Simulation summary

Crystal  Space group  Case  Theory  Remark  Result
Si dangling bond (backed by three C) with B in place of the Si near the interface of SiO2 on the polar faces of 4H-SiC (model 3)  -  0.7 Å deep in 4H-SiC, interface 1, Si-face (0001) 4H-SiC/SiO2  HSE06  one site in one model; not checked against measurements  passivation reaction energy (negative if exothermic) exchanging atoms with α-rhombohedral B and Si (Fermi level at mid-gap of 4H-SiC) -0.41 eV
atomic hydrogen adsorbed on the Mo(321) surface at a cyclopentadienyl precoverage of 2.4 nm⁻²  -  supercell area of 1.67 nm²  r2SCAN+rVV10//rev-vdW-DF2  the same calculation in rev-vdW-DF2 missed its lab check on clean surfaces; the layer has a lower arrangement that the search missed  E_f [reference species: H2(g)] -0.80 eV
amorphous HfO2 on amorphous SiO2  -  Si atom (bonded to 4 O at 1.60 to 1.64 Å; 7.4 Å from the defect's centre; 1.5 Å into the amorphous SiO2 from the other interface) at interstitial H (charge +1; 5.7 Å into the amorphous SiO2 from the interface) in a stack  HSE06 ΔSCF  atoms' shifts narrowly missed their lab check; one small model of the interface; the frozen core made Si's shifts 12% too large in test molecules  XPS binding-energy shift of Si 2p from the same atom's defect-free value 0.27 eV
H–Si(100)(2×1) with one Si–H bond per dimer atom  -  band of the antisymmetric deformation of CH3 bonded to N (4 modes per cell) at the reacting site after the step Si-H* + Mo(NtBu)2(NMe2)2 → Si-Mo(NtBu)2(NMe2)* + HNMe2, 1.2 nm² surface cell  PBEsol  not checked against measurements; the product may have lower forms  infrared intensity I⊥ (per cell, field perpendicular to the surface plane) 2.6 km/mol
bare (10-10)-oriented GaN surface  -  ordered monolayer of the carboxylic acid C7H5F9O2 (R-COOH → RCOO* + H*, R = 1H,1H,2H,2H-perfluorohexyl, H* on a surface anion), 2-molecule cell, 2.43 molecules/nm²  BEEF-vdW on rev-vdW-DF2 geometries  not checked against measurements  grafting energy per molecule from the vapour onto the ungrafted surface (favourable when negative) -3.67 eV
H_i in the interface region of Al2O3 on In-terminated InAs(001)  -  7.1 Å into the InAs from interface 1, the upper cation-terminated (001) face of InAs against Al2O3, bonded to 1 As at charge +1, bonded to 1 In at charge -1, Fermi level at the VBM of InAs, against H2 molecules  HISS  one site in one model; its depth differs with its charge; not checked against measurements  defect formation energy in charge state -1 2.51 eV
gaseous Fe(CO)4(PMe3)  -  name: tetracarbonyl(trimethylphosphine)iron  ωB97M-V//ωB97X-D3(BJ)  -  Fe 3d component of the MO emptied upon vertical ionization 58 %; C 2p component of the MO emptied upon vertical ionization 19 %; O 2p component of the MO emptied upon vertical ionization 15 %; C 2s component of the MO emptied upon vertical ionization 4 %; residual weight of the vertically ionized orbital after projecting out the occupied free-atom shells 4 %; root-mean-square radius of the orbital emptied on vertical ionisation 1.6 Å
bare rutile GeO2(110)  -  ordered monolayer of the thiol C4H10S (R-SH → RS* + H*, R = butyl, H* on a surface anion), 4.2 molecules per nm², 3 per cell  optB88-vdW on rev-vdW-DF2 geometries  not checked against measurements; sensitive to the slab's thickness; not every molecule is bonded to the surface; protons moved, so the layer isn't quite the equation's product  grafting energy per molecule from the vapour onto the ungrafted surface (favourable when negative) -1.55 eV
EtSH adsorbed on GaAs(100)-(2×2), ending in As dimers with one H each  -  intact molecule, surface coverage 0.78 nm^-2  HSE06-D3//r2SCAN+rVV10  not checked against measurements  adsorption energy (negative if bound) -0.57 eV
amorphous multicomponent oxide with In, Ga and Zn cations in a mole ratio of 2:1:1  -  nearest metal to an H on metal at an O vacancy holding one H (charge -1; with two electrons trapped on metals)  LAK ΔSCF on r2SCAN geometries  not checked against measurements; a learned potential made the glass; most sites may ionize in a larger cell; some sites aren't minima in HSE06; some sites include a lasting rearrangement of the glass; most sites are probably less stable than at charge +1  1σ scatter in ΔEB(Ga 2p) over 10 sites where the atom is Ga 0.34 eV
am-HfO2 with a surface OH concentration of 6.7 per nm²  -  C atom (in C6H16HfN2; bonded to 2 H, N and C; one of 2 alike) of the adsorbed product of the step O-H* + O-Hf(NEtMe)3* → (O)2Hf(NEtMe)2* + HNEtMe (earlier: Hf(NEtMe)4 binds at O-H and loses NEtMe as HNEtMe), adsorbed at a surface density of 0.84 × 10¹⁴ per cm²  PBEsol ΔSCF on r2SCAN+rVV10 geometries  its lab check passed, but had no case like this; one small patch, and a learned potential made the glass; the product may have lower forms  C 1s core ionization energy (relative to the vacuum level of the surface with no adsorbate, calibrated using one experimental peak) 290.10 eV
β-Ga2O3  C2/m  Be on Ga's site next to interstitial Li, charge +1, spin 1/2, on the Ga site with 4 O at a mean 1.84 Å, about Cs symmetry, nucleus: Ga with 5 O at 1.82 to 1.99 Å and 1 Li at 2.36 Å, 2.35 Å from the atom with the most spin  PBEsol on HSE06 geometries  the isotropic part lacks core polarization  isotropic hf interaction constant a of ⁶⁹Ga -48.6 MHz; dipolar hyperfine coupling T(⁶⁹Ga) (A∥ = A_iso + 2T) 1.34 MHz
ZnO (P63mc) with S on 1.39% of the O sites (5.9×10²⁰ cm⁻³)  -  periodic array of neutral dopants, at the undoped r2SCAN lattice, no spin-orbit coupling  r2SCAN  not checked against measurements  VBM shift upon doping, with host-core alignment 0.027 eV; fraction of spectral weight preserved at the valence band edge 96 %; proportion of the VBM wavefunction residing on S 3.3 %; conduction-band shift ΔEc relative to the undoped crystal, aligned at the host cores 0.049 eV; band-unfolding weight of the CBM state 99 %; sulfur character of the conduction band edge 0.7 %
CoSi2(111) without adsorbates, its outer trilayer consisting of one Co plane between two Si planes  -  O atom (bonded to 2 Si and Co of the surface) of reacted RuO4 (split into O3Ru (on Co and Si) and O (on Co and Si)), adsorbed at a surface density of 0.91 × 10¹⁴ per cm²  RPBE ΔSCF on r2SCAN+rVV10 geometries  its lab check passed, but had no case like this; other products may be lower  O 1s core-level binding energy (CLBE, Fermi-level reference, aligned to one measured peak) 530.63 eV
orthorhombic disilicon dinitride oxide  Cmc21  argon interstitial migration, path: the lowest for long-range travel along one line, charge 0  PBEsol  not checked against measurements  Em 0.70 eV; volume of migration, defined as +∂Em/∂p 1.4 Å3; slope of migration energy vs. tensile biaxial strain in the (001) plane -53 meV/%; change in migration barrier per unit tensile strain, uniaxial stress along [100] 2 meV/%
β-Si3N4(0001) with surface densities of 6.0 nm⁻² for NH2 and 6.0 nm⁻² for NH  -  band of the rock of CH2 bonded to C and N (mixed with the rock of CH3 bonded to C; rock of CH3 bonded to N; the higher in wavenumber of 2 such; one mode per cell) at the reacting site before the step N-Hf(NH2)(NEtMe)2* + NH3 → N-Hf(NH2)2(NEtMe)* + HNEtMe (earlier: Hf(NEtMe)4 binds at N-H and loses NEtMe as HNEtMe, then NH3 replaces the grafted group's NEtMe with NH2, releasing HNEtMe), 1.5 nm² surface cell  rev-vdW-DF2  not checked against measurements  infrared intensity I⊥ (per cell, field perpendicular to the surface plane) 0.7 km/mol
breaking of the Hf–O bond of cluster Hf(OH)3–OZr(OH)3 (model of doped or mixed HfO2) by H2O2 in water without cleaving the O–O bond of H2O2  -  3 additional explicit water molecules, 1 M etchant, pathway in which the metal first binds the incoming group  ωB97M-V/C-PCM//B3LYP-D4  this method missed its lab check; includes the metal's uptake of water; the metal may hold too few waters; forms with a further bridge, which can be much lower, were left out  ΔG of the reactant complex vs. separated reactants (25 °C) -110.5 kJ mol⁻¹; relative Gibbs energy of TS1 (Hf-O formation, 25 °C, separated reactants taken as zero) -97.2 kJ mol⁻¹; Gibbs energy change at 25 °C from the separated reactants to the first intermediate (bond uncleaved, metal bearing a new group other than water) -137.7 kJ mol⁻¹; free energy of intermediate 2, with the bond unbroken and a new non-aqua ligand on the metal centre, relative to the isolated reactants at 25 °C -159.3 kJ mol⁻¹; ΔG(separated reactants → Int3, 25 °C) with the bond unbroken and a new metal-bound group other than H₂O -149.0 kJ mol⁻¹
N (one atom) on suspended Stone-Wales-defective graphene  -  atom at the site where it lands  r2SCAN+rVV10  bonds of the sheet break open  vertical distance from the central plane of the sheet 1.26 Å; net atomic charge of N from Bader analysis -1.12 e; local moment of N in the PAW sphere 0.36 Bohr magnetons; d_min(guest N–sheet C) 1.34 Å; largest shift in position of a sheet atom 1.42 Å; total spin moment Ms 1 Bohr magnetons
ZrC  Fm-3m  Au migration by the vacancy mechanism, on C's site, paired with a vacancy of C  r2SCAN  -  QTAIM (Bader) net atomic charge of Au at the saddle point -1.04 e; μ(Au) at the transition state 0 Bohr magnetons; relaxation volume at the saddle point 24.2 Å3; shortest Au-C interatomic distance at the saddle point 2.32 Å; shortest Au-Zr interatomic distance at the saddle point 2.57 Å
HfC  Fm-3m  Fe migration by the vacancy mechanism, on C's site, paired with a vacancy of C  optB86b-vdW on r2SCAN geometries  not checked against measurements; activation energies built on it missed their lab check  activation energy for migration in three dimensions 2.45 eV; highest saddle-point energy for solute jumps, relative to the most stable solute–vacancy pair 0.40 eV
GaSb (F-43m) with Be on 6.25% of the Ga sites (1.1×10²¹ cm⁻³)  -  periodic array of neutral dopants, at the undoped r2SCAN+rVV10 lattice, no spin-orbit coupling  LAK on r2SCAN geometries  not checked against measurements  valence band maximum relative to the Fermi level 0.383 eV; depth of EF below the CB edge 1.197 eV
Ru(0001)-(2×2)-O (hcp hollow, 1/4 ML)  -  band of the Mo-O stretch of O bonded to Mo and Ru (one mode per cell) at the reacting site after the step MoO2Cl2 → MoO2Cl* + Cl*, 1.0 nm² surface cell  rev-vdW-DF2  such values missed their lab check in r2SCAN+rVV10; the product may have lower forms  harmonic vibrational wavenumber ν̃ 770 cm-1
low-density SiO2 glass  -  reaction Si-O + HCl → Si-Cl + H-O of one molecule with one Si-O bond, attack at the Si of one SiO4 unit, 1.62 Å bond taken as typical, leaving O shared by 2 Si with a bridging angle of 123°  r2SCAN on r2SCAN+rVV10 geometries  the same calculation in r2SCAN+rVV10 missed its lab check on reaction energies; the glass is a bond-switching model  energy change on reaction, starting from the free gas and the gas-free glass (negative when favoured) 1.03 eV
reaction Me-amd* + HI* → HMe-amd* + I* on Cu(111)  -  HMe-amd: N,N'-dimethylacetamidine, Me-amd: N,N'-dimethylacetamidinate  harmonic transition-state theory on rev-vdW-DF2  this method missed its lab check on barriers; no saddle, as the path falls straight to the products  log10 k_fwd (s⁻¹ per site, unit coverages) at 200 °C 12.5; log10 k_fwd (s⁻¹ per site, unit coverages) at 300 °C 12.5; log10 k_fwd (s⁻¹ per site, unit coverages) at 400 °C 12.5; 300 °C reverse rate constant per site at unit coverages, log10(k/s⁻¹) 0.4